Calculated properties

At the DFT-r2SCAN level, FeLaH3 (#221) shows a volume of 10.3 Å^3/atom. According to DFT-r2SCAN, AgLuF4 (I4/mcm) has an E_f of -3.29 eV atom⁻¹. According to G0W0 from r²SCAN (with r²SCAN's spin-orbit coupling added), SrTaSbO6 (P312) has a smallest direct bandgap in single-shot GW (G₀W₀) with spin–orbit effects of 5.60 eV and a computed minimum direct gap minus fundamental gap from G0W0 with spin-orbit coupling of 0.14 eV. At the DFT-r2SCAN level, Cu2OsZr2Sc (#123) shows a net spin moment of 0.00 μB/atom. At the DFT-r2SCAN level, Be2TaScB2 (#164) shows a B_0 of 177 GPa. According to r²SCAN+D4, AsN4S4F5 (#11) has an E_f of -0.72 eV atom⁻¹. At the PBE0 level, Mg2Rb3F7 (#139) shows a computed band gap of 9.46 eV. According to r²SCAN+U, CoRbO2 (#122) has a net spin moment of 0.00 μB/atom. According to r²SCAN+U+V, TcOF2 (#9) (element: Tc) has an average linear-response Hubbard U (r2SCAN) of 5.11 eV and a r2SCAN linear-response inter-site V averaged over the ligands of 1.71 eV. At the DFT-r2SCAN level, Al(OH)F2 (Cmm2) shows a B_0 of 56 GPa. According to DFT-r2SCAN, ThGdN2 (#166) has a net spin moment of 0.00 μB/atom. According to PBE against the same mixture, SnPdF8 (#44) (compare: mixture) has a formation energy from competing phases (GGA-PBE) of 33 meV atom⁻¹.